Computed values

C3TiW2Zr (Cm, #8) / RPA@r²SCAN / formation energy: -0.54 eV per atom